Simulation summary

| crystal | space group | system | experiment | method | remark | computed bandgap [eV] |
|---|---|---|---|---|---|---|
| La4SnPbO10 | P2/m | - | - | DFT (LDA) | - | 1.41 |
| La6AlTe2 (lanthanum aluminum telluride) | P-62m | (10-10)-oriented surface, t_film = 7.5 Å | - | HISS | - | 0.00 |
| AgPS | Pnma | (100)-oriented surface, t_film = 5.9 Å | - | optB88-vdW | - | 0.00 |
| Fe-Co compound FeCo2 | C2/m | (001)-oriented surface, t_film = 11.9 Å | - | hybrid DFT (HSE06) | - | 0.00 |
| Hg5Se2Te3 | I-4m2 | (100) surface, 6.8 Å film | - | hybrid DFT (HSE06) | - | 1.16 |
| Pt-Cu compound Pt4Cu | I4/m | - | - | hybrid DFT (HSE06) | - | 0.00 |
| BeTl2SiTe4 | - | (100) film, about 8 Å thick (on the ordered crystal's own axes) | - | HISS | - | 1.14 |
| GeBi2Se4 | Cm | - | - | HSE03 | - | 0.42 |
| Nb-W compound Nb8W | I4/mmm | - | - | hybrid DFT (HSE06) | - | 0.00 |
| Nb-Mo compound Nb6Mo | C2/m | (100)-oriented surface, t_film = 10.2 Å | - | SOGGA | - | 0.00 |
| ScBiO4 (scandium bismuth oxide) | P2/c | (001)-oriented surface, t_film = 10.6 Å | - | DFT-PBEsol | - | 0.57 |
| GeSi5 | P2/c | - | - | HISS | - | 1.36 |
| Ba2PI | R-3m | (11-20)-oriented surface, t_film = 9.4 Å | - | DFT-PBEsol | - | 1.27 |
| Hf4GeC2Bi | P-6m2 | (11-20)-oriented surface, t_film = 8.3 Å | - | HISS | - | 0.00 |
| MgPb3S4 (magnesium lead sulfide) | R-3m | (10-10)-oriented surface, t_film = 5.8 Å | - | DFT-PBEsol | doubtful: the gap is so narrow that the bands may be crossed or inverted | 0.03 |
| Mn3Si (manganese silicide) | R-3m | - | Mn3Si (Fm-3m): band gap = 0 eV (metallic, no gap) | DFT (LDA) | - | 0.00 |